First-principles data

an O vacancy near the interface of amorphous ZrO2 on amorphous SiO2, 5.6 Å into the amorphous SiO2 from interface 2, at a site bonded to 2 Si / TASK (remark: one site in one model; shallow levels aren't counted; includes a wider rearrangement of the stack) / q(E_F = E_VBM), a-ZrO2 2 e / most stable charge state when E_F lies at the CBM of a-ZrO2 0.00 e
O_i near the a-ZrO2/a-Al2O3 interface, 5.3 Å into the amorphous ZrO2 from interface 1, bonded to 1 O + 2 Zr at charge +2, bonded to 3 Zr at charge -2 / TASK (remark: one site in one model; shallow levels aren't counted; the defect moves or rebonds away from this site; its depth differs with its charge) / q(E_F = E_VBM), a-ZrO2 2 e / most stable charge state when E_F lies at the CBM of a-ZrO2 -2 e